When tetragonal tungsten dioxide in P4_2/mnm, #136 (keeping the PbO2 lattice) is calculated with DFT-PBEsol, the mean distance to the nearest neighbour is 2.109 Å and the mean distance from the W site to its 6 nearest neighbours is 2.186 Å. When cubic ZrCo2Sn in Fm-3m, #225 (keeping the TiCo2Sn lattice) is calculated with DFT-PBEsol, the mean distance to the nearest neighbour is 2.600 Å and the mean distance from the Zr site to its 8 nearest neighbours is 2.600 Å. We ran DFT-PBEsol on orthorhombic barium zirconate in Cmmm, #65 (keeping the PbZrO3 lattice) and found that its mean distance to the nearest neighbour is 2.248 Å and its mean distance from the Ba site to its 5 nearest neighbours is 2.935 Å. When tetragonal lanthanum tantalate in P-4m2, #115 (keeping the YTaO4 lattice) is calculated with DFT-PBE, the mean distance to the nearest neighbour is 2.147 Å and the mean distance from the La site to its 4 nearest neighbours is 2.282 Å.